Simulation summary

Within r2SCAN, a (112) slab of tetragonal Mg$_{3}$MoN$_{4}$ (space group I$\bar{4}$2m) is found to have a surface energy of 1.8 J/m2. AgScSe2 (space group P212121) was studied in r2SCAN, where its shear modulus equals 25 GPa and its Young's modulus equals 66 GPa. hexagonal Y$_{2}$Si$_{3}$O$_{9}$ (space group P6$_{3}$/mcm) was studied in r²SCAN+rVV10, where its net magnetic moment equals 0.0 μB/atom. cubic ScCu$_{2}$Al (space group Fm$\bar{3}$m) was studied in r2SCAN, where its swelling on filling with Li equals 116.7 %, its mean voltage on filling with Li equals -0.28 V, its mean binding energy of Li in the voids equals -0.28 eV, its Li atoms taken up per formula unit equals 4 and its energy above rivals once filled with Li equals 139 meV per atom.